First-principles data

1. CaHfIr2 (P4/mmm): r²SCAN C11 236 GPa, C12 89.9 GPa, C13 93.0 GPa, C33 199 GPa, C44 64.5 GPa, C66 71.2 GPa
2. BaPr2CuO5 (No. 127): r²SCAN C11 213 GPa, C12 98.1 GPa, C13 74.7 GPa, C33 260 GPa, C44 49.7 GPa, C66 78.7 GPa
3. ZnInGaTe3S (No. 1): r²SCAN+rVV10 C11 52.6 GPa, C12 25.1 GPa, C13 29.7 GPa, C22 54.1 GPa, C23 29.9 GPa, C33 52.5 GPa
4. Ge3(PO4)F3 (No. 1): r²SCAN C44 10.9 GPa, C55 12.2 GPa, C66 8.7 GPa, C14 1.7 GPa, C15 1.1 GPa, C16 -1.7 GPa
5. La2Au3Zn4Al (No. 115): r²SCAN C11 116 GPa, C12 69.1 GPa, C13 84.5 GPa, C33 119 GPa, C44 35.1 GPa, C66 12.9 GPa
6. Ti5Bi (No. 65): r²SCAN C11 128 GPa, C12 76.3 GPa, C13 100 GPa, C22 164 GPa, C23 72.7 GPa, C33 121 GPa
7. ε-TiO: r²SCAN+U C11 359 GPa, C12 113 GPa, C13 100 GPa, C33 373 GPa, C44 144 GPa
8. Ti3GeO8 (No. 21): r²SCAN C11 321 GPa, C12 150 GPa, C13 185 GPa, C22 233 GPa, C23 150 GPa, C33 321 GPa